| Crystal | Space group | Case | Functional | Elastic strain energy [meV/atom] | Stress along the uniaxial loading direction (positive for tension) [GPa] |
|---|---|---|---|---|---|
| Cd4S3Se | P-43m | uniaxial strain ε = -1% along [110] | Stillinger-Weber (force field) | 0.794 | -0.999 |